DFT results

* orthorhombic CoAl (cobalt monoaluminide) in #74: optB88-vdW (remark: doubtful: it includes the strain energy of another functional's geometry) energy difference ΔE with respect to the R-3m ordered configuration -34.08 meV atom⁻¹
* orthorhombic ordered Sc0.5Ga0.5N in #74: WC (remark: doubtful: it includes the strain energy of another functional's geometry) energy difference ΔE with respect to the R-3m ordered configuration 27.03 meV atom⁻¹